First-principles data

Compound, Theory, Remark, Result
ScSe (100) on CoSi₂ (111), r2SCAN+rVV10, -, work of separation 1.82 J m⁻²; shortest nearest-neighbor distance across the interface 2.59 Å; ΔΦ (ScSe relative to CoSi₂) -2.10 eV
TaRu (101) on Rb₂P₃ (011), r2SCAN+rVV10, -, shortest nearest-neighbor distance across the interface 2.39 Å; interface dipole Δ 2.45 eV
Mo (110)/YF₃ (111) interface, r2SCAN+rVV10, -, interfacial spacing d 2.18 Å
P63/mmc Sr(0001) on P-3m1 Nd2O3(0001), r2SCAN+rVV10, this method failed a lab check: work of separation, work of separation 0.72 J m⁻²
film of amorphous Sn₀.₆Ta₀.₄O₂.₂ on GaN, r2SCAN, a learned potential made the glass, density of the dielectric 6.333 g/cc; ion-clamped dielectric constant of the insulator 3.767
BaZnO₂ (0001)/hexagonal MoTe₂ (0001) stack, r2SCAN+rVV10 with HSE06 band edges, -, valence band offset of BaZnO₂ with respect to MoTe₂ -0.32 eV; conduction band offset of BaZnO₂ with respect to MoTe₂ 2.45 eV
Fm-3m Co(110) on F-43m BN(110), r2SCAN+rVV10, -, shortest nearest-neighbor distance across the interface 2.03 Å; interface dipole Δ -1.02 eV
hexagonal Co (0001) on InAs (110), r2SCAN+rVV10, this method failed a lab check: work of separation, work of separation 1.86 J m⁻²